We ran PET-OMat-S (machine-learned potential) on TiSe (No. 62) (+1.6% uniaxial strain along [001]) and found that its energy relative to the unstrained cell is 1.545 meV/atom and its uniaxial stress, positive in tension is 1.814 GPa.
When PtCoCu₆ (No. 123) (+1.6% biaxial strain in the (001) plane) is calculated with EAM (force field), the energy relative to the unstrained cell is 2.261 meV/atom and the mean in-plane stress, positive in tension is 1.831 GPa.
When TiPt₂S₅Se (No. 8) (+1.5% uniaxial strain along [100]) is calculated with r²SCAN+D3(BJ), the energy relative to the unstrained cell is 0.229 meV/atom and the uniaxial stress, positive in tension is 0.351 GPa.
We ran r2SCAN on zeta′-Au₅Sn (-1.5% biaxial strain in the (11-20) plane) (remark: doubtful) and found that its energy relative to the unstrained cell is 2.658 meV/atom.
We ran PET-OMat-S (machine-learned potential) on SrZrO3 (Pnma) (+1% biaxial strain in the (100) plane) and found that its energy relative to the unstrained cell is 2.428 meV/atom and its mean in-plane stress, positive in tension is 2.708 GPa.
We ran r²SCAN+rVV10 on TiRh (P4/mmm) (-2% biaxial strain in the (001) plane) (remark: doubtful) and found that its energy relative to the unstrained cell is 9.506 meV/atom.
We ran PBEsol on Ba2CdN2 (I4/mmm) (-0.5% uniaxial strain along [110]) and found that its energy relative to the unstrained cell is 0.174 meV/atom and its uniaxial stress, positive in tension is -0.413 GPa.
We ran SevenNet-0 (machine-learned potential) on Ca₅Au₄Mg (No. 123) (-1.2% uniaxial strain along [001]) and found that its energy relative to the unstrained cell is 0.282 meV/atom and its uniaxial stress, positive in tension is -0.301 GPa.
We ran r2SCAN on Li2Si3O7 (Pbcm) (+1.6% uniaxial strain along [100]) and found that its energy relative to the unstrained cell is 0.835 meV/atom and its uniaxial stress, positive in tension is 1.404 GPa.
When CsInMo2O8 (P-3m1) (-1.2% uniaxial strain along [11-20]) is calculated with PBEsol, the energy relative to the unstrained cell is 0.584 meV/atom and the uniaxial stress, positive in tension is -0.665 GPa.
We ran HSE06 on MoMn₂Al₅ (No. 139) (-3% uniaxial strain along [100]) (remark: doubtful) and found that its energy relative to the unstrained cell is 6.194 meV/atom and its uniaxial stress, positive in tension is -4.189 GPa.
We ran MACE-MPA-0 (machine-learned potential) on Y₂Si₂O₇ (No. 11) (+0.5% biaxial strain in the (010) plane) and found that its energy relative to the unstrained cell is 0.341 meV/atom and its mean in-plane stress, positive in tension is 0.825 GPa.
We ran PET-OMAD-S (machine-learned potential) on Ni₂Ge (No. 194) (+0.8% uniaxial strain along [11-20]) and found that its energy relative to the unstrained cell is 0.309 meV/atom and its uniaxial stress, positive in tension is 1.081 GPa.
When NbRu₂Ni (No. 123) (-2.4% biaxial strain in the (100) plane) is calculated with SevenNet-0 (machine-learned potential), the energy relative to the unstrained cell is 9.071 meV/atom and the mean in-plane stress, positive in tension is -4.358 GPa.
When face-centered cubic Au (+0.75% biaxial strain in the (111) plane) is calculated with rSCAN (remark: doubtful), the energy relative to the unstrained cell is 0.192 meV/atom.
We ran PBEsol on ZrNbSi2Bi2 (P4mm) (+1.2% uniaxial strain along [001]) and found that its energy relative to the unstrained cell is 1.192 meV/atom and its uniaxial stress, positive in tension is 1.673 GPa.
When spinel ZnGa₂O₄ (+1.6% uniaxial strain along [001]) is calculated with GFN1-xTB (tight binding), the energy relative to the unstrained cell is 0.566 meV/atom and the uniaxial stress, positive in tension is 0.972 GPa.
We ran WC on LuAu₂ (No. 191) (+2.4% uniaxial strain along [0001]) (remark: doubtful) and found that its energy relative to the unstrained cell is 3.955 meV/atom.
When Ti₃NbAl₈ (No. 8) (+2% uniaxial strain along [010]) is calculated with MACE-MPA-0 (machine-learned potential), the energy relative to the unstrained cell is 2.291 meV/atom and the uniaxial stress, positive in tension is 2.318 GPa.
We ran SevenNet-0+D3(BJ) (machine-learned potential) on W2S3Se (Cm) (+2.4% biaxial strain in the (100) plane, other dimensions held) and found that its energy relative to the unstrained cell is 16.22 meV/atom and its mean in-plane stress, positive in tension is 5.756 GPa.
When Y₆Ag₄AlGa (No. 12) (+2.4% biaxial strain in the (010) plane) is calculated with PET-MAD-S 1.6 (machine-learned potential), the energy relative to the unstrained cell is 9.751 meV/atom and the mean in-plane stress, positive in tension is 2.664 GPa.
We ran PET-OMat-S (machine-learned potential) on Pb₇SSe₅Te (No. 160) (+3% uniaxial strain along [0001]) and found that its energy relative to the unstrained cell is 3.199 meV/atom and its uniaxial stress, positive in tension is 1.172 GPa.
When PtS (No. 84) (+2% biaxial strain in the (100) plane, other dimensions held) is calculated with PET-OMAD-S (machine-learned potential), the energy relative to the unstrained cell is 14.08 meV/atom and the mean in-plane stress, positive in tension is 6.349 GPa.
When V₃PdCu (No. 107) (-3% biaxial strain in the (001) plane) is calculated with PET-OMat-S (machine-learned potential), the energy relative to the unstrained cell is 14.92 meV/atom and the mean in-plane stress, positive in tension is -5.626 GPa.